Relaxed structures from a DFT study of atomic Cl adsorbed on Al-terminated θ-CuAl2(001) precovered with 19.2 H per nm²

They can include metastable forms and reference structures, such as a clean host or a free molecule. Learned potentials proposed many of the starting structures, and made any amorphous part.

A slab (Al64ClCu24H28), relaxed in rev-vdW-DF2 with the first 48 atoms held:
117
Lattice="12.0884 0 0 0 12.0884 0 0 0 22.5" pbc="T T F"
Al 3.979 0.957 6
Al 10.023 0.957 6
Al 0.957 2.065 6
Al 7.001 2.065 6
Al 5.088 3.979 6
Al 11.132 3.979 6
Al 2.065 5.088 6
Al 8.11 5.088 6
Al 3.979 7.001 6
Al 10.023 7.001 6
Al 0.957 8.11 6
Al 7.001 8.11 6
Al 5.088 10.023 6
Al 11.132 10.023 6
Al 2.065 11.132 6
Al 8.11 11.132 6
Cu 0 0 7.218
Cu 6.044 0 7.218
Cu 3.022 3.022 7.218
Cu 9.066 3.022 7.218
Cu 0 6.044 7.218
Cu 6.044 6.044 7.218
Cu 3.022 9.066 7.218
Cu 9.066 9.066 7.218
Al 2.065 0.957 8.435
Al 8.11 0.957 8.435
Al 5.088 2.065 8.435
Al 11.132 2.065 8.435
Al 0.957 3.979 8.435
Al 7.001 3.979 8.435
Al 3.979 5.088 8.435
Al 10.023 5.088 8.435
Al 2.065 7.001 8.435
Al 8.11 7.001 8.435
Al 5.088 8.11 8.435
Al 11.132 8.11 8.435
Al 0.957 10.023 8.435
Al 7.001 10.023 8.435
Al 3.979 11.132 8.435
Al 10.023 11.132 8.435
Cu 0 0 9.653
Cu 6.044 0 9.653
Cu 3.022 3.022 9.653
Cu 9.066 3.022 9.653
Cu 0 6.044 9.653
Cu 6.044 6.044 9.653
Cu 3.022 9.066 9.653
Cu 9.066 9.066 9.653
Al 0.953 8.11 10.836
Al 5.111 9.972 10.814
Al 10.201 1.134 10.93
Al 4.187 1.177 10.934
Al 1.179 1.855 10.932
Al 7.013 2.056 10.876
Al 5.054 4.016 10.891
Al 10.938 4.191 10.913
Al 7.88 4.887 10.945
Al 2.081 5.064 10.902
Al 4.002 6.995 10.867
Al 7.021 8.063 10.893
Al 11.104 10.06 10.88
Al 1.838 10.898 10.923
Al 7.832 10.917 10.984
Al 10.315 7.244 11.058
H 12.065 2.985 11.225
H 9.123 6.021 11.158
H 9.04 12.068 11.248
H 3.003 12.081 11.348
Cu 3.049 9.048 12.14
Cu 9.068 9.071 12.079
Cu 6.013 0.051 12.152
Cu 3.033 3.04 12.187
Cu 9.047 3.018 12.174
Cu 0.085 6.007 12.153
Cu 6.032 6.069 12.188
Cu 12.07 12.046 12.204
Al 4.016 11.032 13.149
Al 2.088 7.11 13.196
Al 7.872 1.211 13.442
Al 4.953 7.975 13.424
Al 1.728 1.246 13.524
Al 10.835 1.79 13.519
Al 4.815 1.899 13.54
H 12.06 3.006 13.493
Al 1.239 4.201 13.507
Al 7.266 4.259 13.541
Al 4.271 4.841 13.468
Al 10.27 4.811 13.475
H 9.101 6.052 13.511
Al 7.925 7.283 13.459
H 6.258 9.106 13.524
H 11.901 9.085 13.528
Al 1.146 10.195 13.507
H 6.146 2.965 13.557
H 9.127 9.332 13.605
Al 10.271 10.856 13.558
H 9.048 12.039 13.552
H 2.95 0.042 13.792
H 2.984 5.901 13.903
Al 11.7 7.476 14.052
Al 6.46 10.704 14.099
H 1.257 7.528 14.664
H 4.793 10.671 14.652
H 4.681 4.354 14.939
H 4.554 1.413 15.035
H 10.485 1.435 15.03
H 7.483 1.468 14.971
H 1.413 1.634 15.037
H 10.68 4.521 14.987
H 1.435 4.561 15.048
H 7.648 4.631 15.041
H 7.635 7.626 14.983
H 1.571 10.427 15.025
H 10.685 10.596 15.074
H 10.668 7.409 15.25
H 7.462 10.724 15.322
Cl 4.46 7.743 15.51

A slab (Al64ClCu24H28), relaxed in rev-vdW-DF2 with the first 48 atoms held:
117
Lattice="12.0884 0 0 0 12.0884 0 0 0 22.5" pbc="T T F"
Al 3.979 0.957 6
Al 10.023 0.957 6
Al 0.957 2.065 6
Al 7.001 2.065 6
Al 5.088 3.979 6
Al 11.132 3.979 6
Al 2.065 5.088 6
Al 8.11 5.088 6
Al 3.979 7.001 6
Al 10.023 7.001 6
Al 0.957 8.11 6
Al 7.001 8.11 6
Al 5.088 10.023 6
Al 11.132 10.023 6
Al 2.065 11.132 6
Al 8.11 11.132 6
Cu 0 0 7.218
Cu 6.044 0 7.218
Cu 3.022 3.022 7.218
Cu 9.066 3.022 7.218
Cu 0 6.044 7.218
Cu 6.044 6.044 7.218
Cu 3.022 9.066 7.218
Cu 9.066 9.066 7.218
Al 2.065 0.957 8.435
Al 8.11 0.957 8.435
Al 5.088 2.065 8.435
Al 11.132 2.065 8.435
Al 0.957 3.979 8.435
Al 7.001 3.979 8.435
Al 3.979 5.088 8.435
Al 10.023 5.088 8.435
Al 2.065 7.001 8.435
Al 8.11 7.001 8.435
Al 5.088 8.11 8.435
Al 11.132 8.11 8.435
Al 0.957 10.023 8.435
Al 7.001 10.023 8.435
Al 3.979 11.132 8.435
Al 10.023 11.132 8.435
Cu 0 0 9.653
Cu 6.044 0 9.653
Cu 3.022 3.022 9.653
Cu 9.066 3.022 9.653
Cu 0 6.044 9.653
Cu 6.044 6.044 9.653
Cu 3.022 9.066 9.653
Cu 9.066 9.066 9.653
Al 1.183 1.839 10.949
Al 7.022 2.041 10.908
Al 5.061 4.002 10.905
Al 4.191 7.21 10.941
Al 0.981 8.088 10.908
Al 7.026 8.084 10.894
Al 5.067 10.044 10.884
Al 11.108 10.049 10.906
Al 7.901 10.919 10.941
Al 4.222 1.173 10.961
Al 10.233 1.168 10.964
Al 10.882 4.228 10.966
Al 1.854 4.878 10.964
Al 7.864 4.871 10.956
Al 10.239 7.246 10.955
Al 1.849 10.888 10.961
H 2.997 0.025 11.213
H 12.081 3.03 11.168
H 3.029 6.032 11.225
H 9.095 6.016 11.192
H 9.078 12.082 11.225
Cu 3.036 3.014 12.214
Cu 9.04 3.023 12.191
Cu 6.041 6.045 12.18
Cu 12.087 6.07 12.191
Cu 3.03 9.056 12.175
Cu 9.065 9.069 12.18
Cu 0.008 12.074 12.215
Cu 6.054 12.08 12.175
Al 1.854 1.167 13.514
Al 7.87 1.212 13.495
H 12.028 3.082 13.509
Al 4.247 4.817 13.508
H 9.066 6.046 13.549
H 3.049 6.057 13.529
Al 1.809 7.239 13.495
Al 7.85 7.259 13.481
Al 4.825 7.837 13.548
Al 7.272 10.284 13.547
Al 4.268 10.841 13.484
Al 10.292 10.862 13.508
H 9.053 12.061 13.529
Al 4.863 1.789 13.559
Al 10.867 1.796 13.551
H 6.027 3.05 13.579
Al 1.225 4.242 13.552
Al 7.265 4.24 13.559
Al 10.277 4.833 13.551
Al 10.869 7.844 13.559
H 6.04 9.069 13.556
H 12.06 9.082 13.579
Al 1.232 10.246 13.559
H 3.052 12.061 13.571
H 10.36 1.462 15.019
H 7.45 1.565 14.993
H 4.603 4.49 15.027
H 1.559 4.747 15.02
H 7.485 7.625 14.99
H 1.457 7.66 14.993
H 4.612 10.498 15.003
H 10.62 10.507 15.027
H 4.522 1.4 15.061
H 10.644 4.466 15.054
H 7.63 4.622 15.06
H 4.467 7.479 15.055
H 10.489 7.48 15.061
H 1.626 10.584 15.06
H 7.629 10.644 15.055
Cl 1.409 1.605 15.558

A slab (Al64ClCu24H28), relaxed in rev-vdW-DF2 with the first 48 atoms held:
117
Lattice="12.0884 0 0 0 12.0884 0 0 0 22.5" pbc="T T F"
Al 3.979 0.957 6
Al 10.023 0.957 6
Al 0.957 2.065 6
Al 7.001 2.065 6
Al 5.088 3.979 6
Al 11.132 3.979 6
Al 2.065 5.088 6
Al 8.11 5.088 6
Al 3.979 7.001 6
Al 10.023 7.001 6
Al 0.957 8.11 6
Al 7.001 8.11 6
Al 5.088 10.023 6
Al 11.132 10.023 6
Al 2.065 11.132 6
Al 8.11 11.132 6
Cu 0 0 7.218
Cu 6.044 0 7.218
Cu 3.022 3.022 7.218
Cu 9.066 3.022 7.218
Cu 0 6.044 7.218
Cu 6.044 6.044 7.218
Cu 3.022 9.066 7.218
Cu 9.066 9.066 7.218
Al 2.065 0.957 8.435
Al 8.11 0.957 8.435
Al 5.088 2.065 8.435
Al 11.132 2.065 8.435
Al 0.957 3.979 8.435
Al 7.001 3.979 8.435
Al 3.979 5.088 8.435
Al 10.023 5.088 8.435
Al 2.065 7.001 8.435
Al 8.11 7.001 8.435
Al 5.088 8.11 8.435
Al 11.132 8.11 8.435
Al 0.957 10.023 8.435
Al 7.001 10.023 8.435
Al 3.979 11.132 8.435
Al 10.023 11.132 8.435
Cu 0 0 9.653
Cu 6.044 0 9.653
Cu 3.022 3.022 9.653
Cu 9.066 3.022 9.653
Cu 0 6.044 9.653
Cu 6.044 6.044 9.653
Cu 3.022 9.066 9.653
Cu 9.066 9.066 9.653
Al 6.982 8.123 10.832
Al 7.914 4.924 10.907
Al 4.177 7.239 10.937
Al 10.287 7.279 10.944
Al 0.985 8.093 10.912
Al 11.112 10.046 10.918
Al 5.059 10.054 10.935
Al 4.22 1.162 10.97
Al 10.261 1.173 10.971
Al 1.197 1.821 10.972
Al 7.25 1.814 10.984
Al 4.86 4.194 10.955
Al 10.903 4.22 10.954
Al 1.835 4.872 10.958
Al 1.849 10.891 10.962
Al 7.892 10.882 10.98
H 2.996 0.029 11.217
H 9.032 0.037 11.218
H 6.06 3.016 11.223
H 12.082 3.013 11.179
H 3.046 6.013 11.206
H 9.12 6.056 11.204
Cu 3.026 3.016 12.227
Cu 9.06 3.042 12.247
Cu 0.022 6.068 12.2
Cu 6.024 6.06 12.152
Cu 3.025 9.071 12.2
Cu 9.053 9.054 12.213
Cu 6.046 12.068 12.242
Cu 12.087 12.062 12.213
Al 7.904 7.114 13.315
H 9.315 6.142 13.377
Al 7.237 4.268 13.456
Al 10.363 4.784 13.542
Al 4.22 4.857 13.546
H 2.974 6.026 13.518
Al 1.793 7.277 13.511
Al 4.824 7.868 13.527
Al 4.216 10.868 13.505
Al 10.263 10.854 13.502
H 3.061 0.045 13.603
H 9.099 0.042 13.568
Al 1.793 1.205 13.562
Al 7.855 1.221 13.595
Al 4.806 1.797 13.576
Al 10.877 1.772 13.563
H 12.04 3.07 13.559
Al 1.239 4.247 13.552
Al 10.841 7.806 13.577
H 12.07 9.043 13.622
Al 7.23 10.243 13.569
Al 1.189 10.262 13.561
H 6.053 3.079 13.735
H 6.242 8.832 13.818
H 4.442 7.408 15.006
H 1.481 7.625 15.035
H 4.623 10.432 14.989
H 10.619 10.505 15.018
H 1.604 10.656 15.048
H 4.487 1.457 15.099
H 10.515 1.466 15.081
H 1.392 1.593 15.053
H 7.511 1.593 15.106
H 4.54 4.498 15.059
H 10.6 4.515 15.091
H 1.567 4.607 15.066
H 10.441 7.5 15.09
H 7.671 10.627 15.054
Cl 7.488 5.637 15.29

A slab (Al64ClCu24H28), relaxed in rev-vdW-DF2 with the first 48 atoms held:
117
Lattice="12.0884 0 0 0 12.0884 0 0 0 22.5" pbc="T T F"
Al 3.979 0.957 6
Al 10.023 0.957 6
Al 0.957 2.065 6
Al 7.001 2.065 6
Al 5.088 3.979 6
Al 11.132 3.979 6
Al 2.065 5.088 6
Al 8.11 5.088 6
Al 3.979 7.001 6
Al 10.023 7.001 6
Al 0.957 8.11 6
Al 7.001 8.11 6
Al 5.088 10.023 6
Al 11.132 10.023 6
Al 2.065 11.132 6
Al 8.11 11.132 6
Cu 0 0 7.218
Cu 6.044 0 7.218
Cu 3.022 3.022 7.218
Cu 9.066 3.022 7.218
Cu 0 6.044 7.218
Cu 6.044 6.044 7.218
Cu 3.022 9.066 7.218
Cu 9.066 9.066 7.218
Al 2.065 0.957 8.435
Al 8.11 0.957 8.435
Al 5.088 2.065 8.435
Al 11.132 2.065 8.435
Al 0.957 3.979 8.435
Al 7.001 3.979 8.435
Al 3.979 5.088 8.435
Al 10.023 5.088 8.435
Al 2.065 7.001 8.435
Al 8.11 7.001 8.435
Al 5.088 8.11 8.435
Al 11.132 8.11 8.435
Al 0.957 10.023 8.435
Al 7.001 10.023 8.435
Al 3.979 11.132 8.435
Al 10.023 11.132 8.435
Cu 0 0 9.653
Cu 6.044 0 9.653
Cu 3.022 3.022 9.653
Cu 9.066 3.022 9.653
Cu 0 6.044 9.653
Cu 6.044 6.044 9.653
Cu 3.022 9.066 9.653
Cu 9.066 9.066 9.653
Al 10.06 0.914 10.849
Al 7.001 2.004 10.838
Al 5.084 3.969 10.834
Al 4.196 1.148 10.923
Al 1.118 1.871 10.923
Al 1.852 4.908 10.905
Al 4.158 7.211 10.911
Al 10.147 7.172 10.859
Al 0.975 8.115 10.884
Al 7.01 8.13 10.872
Al 5.092 10.06 10.896
Al 11.101 10.069 10.884
Al 1.858 10.906 10.932
Al 8.084 11.125 10.874
H 12.083 3.111 11.116
Al 10.813 4.263 11.129
Al 7.791 4.781 11.063
H 9.057 5.932 11.231
H 2.991 0.027 11.259
H 3.017 6.043 11.374
Cu 9.033 2.829 12.073
Cu 9.053 9.118 12.133
Cu 6.068 0.024 12.166
Cu 3.02 3.026 12.156
Cu 0.017 6.133 12.166
Cu 6.016 6.095 12.176
Cu 3.034 9.091 12.204
Cu 12.078 12.073 12.18
Al 4.038 4.959 13.194
Al 10.956 8.123 13.266
Al 10.924 1.815 13.446
H 12.079 3.07 13.448
Al 7.93 7.24 13.396
Al 1.815 1.259 13.504
Al 4.831 1.884 13.484
H 6.205 2.966 13.545
Al 1.203 4.272 13.502
H 8.966 5.841 13.468
Al 1.772 7.366 13.518
Al 4.84 7.933 13.506
Al 7.26 10.301 13.458
Al 1.256 10.379 13.548
Al 4.257 10.929 13.461
Al 10.222 10.958 13.486
H 3.001 0.021 13.562
H 9.076 0.128 13.617
Al 7.725 1.195 13.632
H 8.623 2.845 13.573
H 6.124 9.036 13.616
H 2.893 6.037 13.713
H 0.127 9.06 13.81
Al 10.546 5.596 13.987
Al 6.496 4.58 14.071
H 4.822 4.526 14.657
H 10.539 7.249 14.68
H 7.706 7.573 14.939
H 1.382 1.631 14.99
H 4.462 1.564 15.002
H 10.528 1.591 14.972
H 1.493 4.565 15.041
H 10.597 10.488 14.969
H 4.668 10.6 14.966
H 7.676 10.68 14.952
H 1.385 7.538 15.055
H 1.601 10.696 15.071
H 7.374 1.437 15.164
H 10.652 4.577 15.194
H 7.471 4.64 15.313
Cl 4.579 7.433 15.573

A slab (Al64Cu24H28), relaxed in rev-vdW-DF2 with the first 48 atoms held:
116
Lattice="12.0884 0 0 0 12.0884 0 0 0 22.5" pbc="T T F"
Al 3.979 0.957 6
Al 10.023 0.957 6
Al 0.957 2.065 6
Al 7.001 2.065 6
Al 5.088 3.979 6
Al 11.132 3.979 6
Al 2.065 5.088 6
Al 8.11 5.088 6
Al 3.979 7.001 6
Al 10.023 7.001 6
Al 0.957 8.11 6
Al 7.001 8.11 6
Al 5.088 10.023 6
Al 11.132 10.023 6
Al 2.065 11.132 6
Al 8.11 11.132 6
Cu 0 0 7.218
Cu 6.044 0 7.218
Cu 3.022 3.022 7.218
Cu 9.066 3.022 7.218
Cu 0 6.044 7.218
Cu 6.044 6.044 7.218
Cu 3.022 9.066 7.218
Cu 9.066 9.066 7.218
Al 2.065 0.957 8.435
Al 8.11 0.957 8.435
Al 5.088 2.065 8.435
Al 11.132 2.065 8.435
Al 0.957 3.979 8.435
Al 7.001 3.979 8.435
Al 3.979 5.088 8.435
Al 10.023 5.088 8.435
Al 2.065 7.001 8.435
Al 8.11 7.001 8.435
Al 5.088 8.11 8.435
Al 11.132 8.11 8.435
Al 0.957 10.023 8.435
Al 7.001 10.023 8.435
Al 3.979 11.132 8.435
Al 10.023 11.132 8.435
Cu 0 0 9.653
Cu 6.044 0 9.653
Cu 3.022 3.022 9.653
Cu 9.066 3.022 9.653
Cu 0 6.044 9.653
Cu 6.044 6.044 9.653
Cu 3.022 9.066 9.653
Cu 9.066 9.066 9.653
Al 3.921 6.914 10.738
Al 0.939 8.123 10.837
Al 5.117 9.99 10.787
Al 10.21 1.144 10.925
Al 4.196 1.188 10.941
Al 1.184 1.856 10.937
Al 7.016 2.059 10.887
Al 5.066 4 10.895
Al 10.94 4.195 10.916
Al 7.904 4.89 10.928
Al 2.052 5.029 10.926
Al 7.047 8.061 10.875
Al 11.102 10.065 10.893
Al 1.839 10.921 10.912
Al 7.857 10.943 10.986
Al 10.326 7.258 11.071
H 12.066 2.985 11.229
H 9.14 6.027 11.16
H 9.053 12.085 11.273
H 2.998 0.018 11.352
Cu 3.008 9.079 12.122
Cu 9.053 9.075 12.095
Cu 6.014 0.042 12.166
Cu 3.036 3.049 12.203
Cu 9.053 3.02 12.177
Cu 0.092 6.007 12.162
Cu 6.056 6.038 12.16
Cu 12.066 12.054 12.21
Al 5.126 8.165 12.878
Al 3.99 11.05 13.145
Al 2.149 7.088 13.151
Al 7.87 1.217 13.444
Al 1.716 1.255 13.531
Al 10.824 1.782 13.523
Al 4.813 1.898 13.543
H 12.057 3.007 13.512
Al 1.227 4.19 13.509
Al 7.265 4.245 13.523
Al 10.28 4.804 13.482
Al 4.266 4.881 13.464
H 9.141 6.066 13.503
Al 7.93 7.256 13.483
H 11.905 9.071 13.546
Al 1.128 10.2 13.499
H 6.134 2.971 13.582
H 9.122 9.333 13.624
Al 10.264 10.854 13.56
H 9.052 12.049 13.571
H 2.946 0.069 13.8
H 6.151 9.026 13.918
H 3.19 6.127 14.027
Al 11.761 7.459 14.075
Al 6.418 10.739 14.136
H 1.326 7.532 14.639
H 4.737 10.711 14.679
H 4.695 4.426 14.943
H 4.557 1.421 15.043
H 10.493 1.448 15.043
H 7.485 1.483 14.974
H 1.415 1.655 15.045
H 10.689 4.516 14.996
H 1.504 4.624 15.02
H 7.665 4.642 15.013
H 7.663 7.562 15.02
H 1.575 10.434 15.013
H 10.693 10.599 15.075
H 10.746 7.381 15.288
H 7.42 10.778 15.36
